DFT results

When tetragonal SnCdO$_2$ (No. 99) (at 2 GPa) is calculated with HSE06 hybrid DFT, the calculated smallest valence-to-conduction band gap at the same k-point is 1.669 eV.

When tetragonal ordered Ba$_{0.5}$Ca$_{0.5}$TiO$_3$ (No. 99) (-1.5% biaxial strain in the (001) plane) is calculated with MACE-MPA-0 (machine-learned potential), the energy difference ΔE with respect to the unstrained lattice is 1.854 meV per atom and the average in-plane normal stress (+ tensile, − compressive) is -0.913 GPa.